TiS5 (space group Cmcm, No. 63), two-dimensional structure, thickness 1 layer; rVV10; energy of formation -0.65 eV per atom